Calculated properties

crystal; functional; valence offset (film less substrate) [eV]; conduction offset (film less substrate) [eV]
monoclinic Li₃TaO₄ (001) covered by monoclinic As₂Se₃ (010); r2SCAN+rVV10 with HSE06 band edges; 1.91; -2.28